DFT results

According to r²SCAN, TiV2C2 (Immm) (remark: metallic, and in good metals electrons carry most of the heat) has an electronic heat conductivity λe at room temperature by the Wiedemann–Franz–Lorenz law of 43 W m-1 K-1, a Pugh ratio (K/G) of 1.43, a longitudinal sound velocity of 8.88 km/s, a vt of 5.34 km/s, a mean sound velocity vm of 5.91 km/s, a θ_Debye of 790 K and a κ_min of 2.2 W m-1 K-1. At the r²SCAN level, YAg2Ga2 (I4/mmm) shows a shortest Ga–Ga distance of 2.39 Å, a nearest-neighbour Ag–Ga distance of 2.60 Å and a nearest-neighbour Y–Ga distance of 3.24 Å. According to r²SCAN, CaAu3Ge (I4mm) has a Ca-3d N(EF) per eV per Ca atom of 0.30, an Au-5d N(EF) per eV per Au atom of 0.10, a Ge-4s N(EF) per eV per Ge atom of 0.062 and a Ge-4p N(EF) per eV per Ge atom of 0.60. At the r²SCAN level, BaPd12Ge6 (R-3m) shows a plasma frequency ωp of 3.15 eV, a Fermi velocity vF (rms) of 3.77 ×10⁵ m/s, an electrical resistivity times electron MFP of 20.5 ×10⁻¹⁶ Ω m², a min. plasma freq. of 2.91 eV, a ħω_p (max) of 3.57 eV and a ρλ product along the best axis of 16.4 ×10⁻¹⁶ Ω m². According to r²SCAN+rVV10, BaAuScTe3 (P21/m) has an energy above the convex hull of 18 meV/atom, a cohesion energy of 4.28 eV per atom, a ρ_calc of 6.89 g/cm3 and a heat of formation with spin-orbit effects included of -1.309 eV per atom. At the r²SCAN+rVV10 level, K2InTe2 (Cmc21) shows an In-5s N(EF) per eV per In atom of 0.18, an In-5p N(EF) per eV per In atom of 0.080, a Te-5s N(EF) per eV per Te atom of 0.012 and a Te-5p N(EF) per eV per Te atom of 0.13. At the r²SCAN+rVV10 level, TaS2 (R-3m) shows a 450 nm reflectance of 21 %, a 550 nm reflectance of 44 %, a 633 nm reflectance of 47 % and a 650 nm reflectance of 47 %. At the r²SCAN level, Hf3Ru2Au (P4/mmm) shows an electron occupation of the 5d subshell per hafnium atom of 2.9, a centre of gravity of the occupied Hf 5d states with respect to the Fermi energy of -2.95 eV, an electron occupation of the 4d subshell per ruthenium atom of 7.4, a centre of gravity of the occupied Ru 4d states with respect to the Fermi energy of -2.92 eV, an electron occupation of the 5d subshell per gold atom of 9.5 and a centre of gravity of the occupied Au 5d states with respect to the Fermi energy of -5.43 eV.